DFT results

Within LC-ωPBE, ordered AgBr₀.₅I₀.₅ [P4₂cm] is found to have a computed direct band gap of 7.778 eV.

Within GLLB-SC, Ag₂WS₄ [I4̄2m] is found to have a computed direct band gap of 2.380 eV.